Simulation summary

compound, case, method, remark, initial-state oxygen 1s core-electron binding energy minus its mean value in the film without defects [eV], "O 1s binding energy shift in the initial-state approximation, relative to the same atom without the defect [eV]"
a-In-Zn-O (cation ratio In:Zn = 1:3), "O atom (bonded to 1 In and 2 Zn; 2.68 Å from the defect) at an O vacancy holding one H (charge -1; as H on metal; the missing O was bonded to 2 In and 2 Zn; nearest metals Zn at 1.8 Å, In at 2.0 Å, In at 2.3 Å, Zn at 2.4 Å and Zn at 3.3 Å)", r2SCAN, "not checked against measurements; a learned potential made the glass; it may ionize in a larger cell; metals trap two of the electrons, and in HSE06 such forms are almost never as stable as charge +1; without the cell's charged background, about 0.2 eV higher per unit of positive charge; with the core hole its sign may differ", -0.30, -0.16
amorphous In-Ga-Zn-O (In:Ga:Zn = 3:1:2), "O atom (bonded to 3 In and 1 Zn; 3.83 Å from the defect) at an O vacancy (charge +2; the missing O was bonded to 2 In and 1 Ga; nearest metals In at 2.3 Å, In at 2.4 Å, Ga at 2.6 Å, Zn at 3.4 Å and Ga at 3.5 Å)", r2SCAN, "not checked against measurements; a learned potential made the glass; without the cell's charged background, about 0.2 eV higher per unit of positive charge; with the core hole its sign may differ", 0.43, 0.06
amorphous In-Ga-Zn-O (In:Ga:Zn = 2:2:1), "O atom (bonded to 4 In; 3.72 Å from the defect) at interstitial H (charge -1; as a hydroxyl; nearest metals Zn at 2.5 Å, In at 2.7 Å, In at 2.8 Å, Ga at 2.9 Å and Zn at 2.9 Å)", r2SCAN, "not checked against measurements; a learned potential made the glass; it may ionize in a larger cell; metals trap two of the electrons, and in HSE06 such forms are almost never as stable as charge +1; includes a lasting rearrangement of the glass; without the cell's charged background, about 0.2 eV higher per unit of positive charge; with the core hole its sign may differ", 0.35, -0.31
amorphous InGaZnO4 of low density (5.24 g/cm³), "O atom (bonded to 1 In and 2 Ga; 2.73 Å from the defect) at interstitial H (charge -1; as a hydroxyl; nearest metals Zn at 2.4 Å, In at 2.6 Å, In at 3.0 Å, Ga at 3.2 Å and Ga at 3.2 Å)", r2SCAN, "not checked against measurements; a learned potential made the glass; metals trap two of the electrons, and in HSE06 such forms are almost never as stable as charge +1; includes a lasting rearrangement of the glass; without the cell's charged background, about 0.2 eV higher per unit of positive charge; with the core hole its sign may differ", 0.26, 0.01
a-In-Zn-O (cation ratio In:Zn = 1:2), "O atom (bonded to 3 In and 1 Zn; 2.72 Å from the defect) at interstitial H (charge +1; as a hydroxyl; nearest metals Zn at 2.3 Å, Zn at 2.4 Å, In at 2.4 Å, Zn at 2.4 Å and In at 2.8 Å)", r2SCAN, "not checked against measurements; a learned potential made the glass; without the cell's charged background, about 0.2 eV higher per unit of positive charge; with the core hole its sign may differ", 0.26, 0.09
a-Ga-Zn-O (cation ratio Ga:Zn = 1:5), "O atom (bonded to 2 Ga and 2 Zn; 3.12 Å from the defect) at an O vacancy (charge 0; the missing O was bonded to 4 Zn; nearest metals Zn at 1.6 Å, Zn at 1.7 Å, Zn at 1.7 Å, Zn at 1.9 Å and Zn at 3.7 Å)", r2SCAN, not checked against measurements; a learned potential made the glass; with the core hole its sign may differ, 0.67, -0.05
amorphous In-Ga-Zn-O (In:Ga:Zn = 5:1:6), "O atom (bonded to 1 In, 1 Ga and 1 Zn; 3.91 Å from the defect) at an O vacancy (charge 0; the missing O was bonded to 2 In and 1 Ga; nearest metals Ga at 1.5 Å, In at 1.8 Å, Zn at 3.2 Å, In at 3.3 Å and Zn at 3.4 Å)", r2SCAN, not checked against measurements; a learned potential made the glass; includes a lasting rearrangement of the glass; with the core hole its sign may differ, -0.21, -0.13
a-In-Ga-O (cation ratio In:Ga = 1:2), "O atom (bonded to 2 In and 2 Ga; 3.40 Å from the defect) at an O vacancy holding one H (charge -1; as H on metal; the missing O was bonded to 1 In and 3 Ga; nearest metals In at 2.0 Å, Ga at 2.1 Å, Ga at 2.2 Å, Ga at 2.4 Å and Ga at 3.2 Å)", r2SCAN, "not checked against measurements; a learned potential made the glass; metals trap two of the electrons, and in HSE06 such forms are almost never as stable as charge +1; without the cell's charged background, about 0.2 eV higher per unit of positive charge; with the core hole its sign may differ", 0.40, 0.18